First-principles data

We ran r2SCAN+rVV10 on the reaction H(g) + H* → H2(g) (abstraction by a radical) at a surface Al atom on H-passivated AlN(0001) (fractional H surface coverage 0.75, slab supercell with 1.00 nm² surface area per side) (remark: this method missed its lab check on barriers; no saddle was found) and found that its forward barrier from the beginning of the reaction path is 0.00 eV and its overall reaction barrier, maximum energy rise from any state to a subsequent state, including product desorption is 0.44 eV.
We ran r2SCAN+rVV10 on the reaction AsH3(g) → AsH2* + H* (dissociative adsorption; AsH2 goes to the Si atom and H to the Ge atom) at two neighbouring rebonded atoms at a step's foot (bare Si and bare Ge) on Si(001)-(2×1):H surface with SB steps of the rebonded type, bare only at the reaction site (4.73 nm² surface cell) (remark: this method missed its lab check on barriers) and found that its forward reaction barrier from the adsorbed state is 0.05 eV, its E_TS − E(separated reactants) is -0.82 eV and its barrier for the reverse reaction is 1.59 eV.
We ran optB88-vdW//r2SCAN+rVV10 on the reaction RuCp2 → C10H9Ru* + H* (by C-H scission; RuCp2 = bis(cyclopentadienyl)ruthenium) on bare Cu(111) slab (0.88 nm² supercell) (remark: r2SCAN+rVV10 missed its lab check on barriers) and found that its transition-state energy relative to the adsorbed state is 1.08 eV and its energy of the transition state with respect to the separated reactants is 0.40 eV.
When the reaction Hf(NEtMe)4 → Hf(NEtMe)3* + NEtMe* (Hf(NEtMe)4 = tetrakis(ethylmethylamido)hafnium) on amorphous WO₃ with an OH density of 4.1 nm⁻², as a model of native W oxide (1.46 nm² supercell) is calculated with optB88-vdW//r2SCAN+rVV10 (remark: r2SCAN+rVV10 missed its lab check on barriers; from a constrained structure, not a true saddle; one patch of a glass that a learned potential made), the transition-state energy relative to the adsorbed state is 0.28 eV and the energy of the transition state with respect to the separated reactants is -1.77 eV.
We ran rev-vdW-DF2//r2SCAN+rVV10 on the ligand transfer F* + SiCl4 → Cl* + SiFCl3, which hands Cl to a top Si atom (originally bonded to 3 O and 1 F) on α-cristobalite SiO2(101) with 4.9 F per nm² (1.63 nm² cell) (remark: r2SCAN+rVV10 missed its lab check on barriers) and found that its intrinsic barrier from the adsorbed state is 2.03 eV, its E_TS − E_separated reactants is 1.74 eV, its reverse activation barrier relative to the adsorbed products is 2.05 eV and its overall activation energy with desorption included, taken as the largest climb from any state to a later one is 2.03 eV.
When the etch step *NbOF2 + *F → NbOF3(g) (the Nb is an adatom, and takes F from the terrace) on Nb(110) + 7.3 F nm⁻² (terrace) (1.23 nm² surface cell) is calculated with r2SCAN+rVV10 (remark: not checked against measurements; a higher saddle may lie on the way), the activation energy barrier is 0.22 eV, the reverse activation barrier relative to the adsorbed products is 0.08 eV and the overall activation energy with desorption included, taken as the largest climb from any state to a later one is 3.33 eV.
We ran HSE06-D3(BJ)//r2SCAN+rVV10 on the reaction OH* + pyrrole → NC4H4* + H2O on OH-terminated amorphous HfO₂ (6.7 OH nm⁻²) (1.19 nm² supercell) (remark: r2SCAN+rVV10 missed its lab check on barriers; an approximate top, which may be no true saddle; one patch of a glass that a learned potential made) and found that its transition-state energy relative to the adsorbed state is 0.58 eV and its energy of the transition state with respect to the separated reactants is -0.38 eV.
When the reaction Si-O + H2O → Si-OH + H-O of one molecule with one Si-O bond in amorphous Zn₂SiO₄ network (mean value for 3 representative bonds) is calculated with r2SCAN+rVV10 (remark: barely checked against measurements; a learned potential made the glass; probably about 0.2 eV too low, to judge by coupled cluster on molecules; the search is unsure in glasses with a metal; at some sites the attacked bond doesn't fully break; includes the molecule's move from another atom, where it may react more easily), the reaction barrier measured from the molecule's most stable state beside the bond is 1.43 eV.